At the transition-state theory on optB88-vdW//r2SCAN+rVV10 (no better than guessing on published processes) level, the initial uptake of tricarbonyl(trimethylenemethane)ruthenium after the inhibitor acetylacetone (enol) (100 Pa; a full layer wherever it stays) on bare Ru(0001) vs. a-SiO2 (4.1 OH/nm²) (precursor gas at 10 Pa) (remark: r2SCAN+rVV10 missed its lab check on sticking probabilities; first steps on ideal surfaces, not a film's selectivity; one patch of a glass that a learned potential made; the limits are for a further step that takes 1 s or no time; the reference surface relaxed to a lower form; the slab has a lower form; this approach missed its lab check on selectivity; uptake on Ru(0001) is rough) shows a lower limit of log10 of the uptake rate on Ru(0001) over that on SiO2 (250 °C) of -3.7, a lower limit of log10 of the uptake rate on Ru(0001) over that on SiO2 (350 °C) of -3.0, a upper limit of log10 of the uptake rate on Ru(0001) over that on SiO2 (250 °C) of -1.5 and a upper limit of log10 of the uptake rate on Ru(0001) over that on SiO2 (350 °C) of 0.9.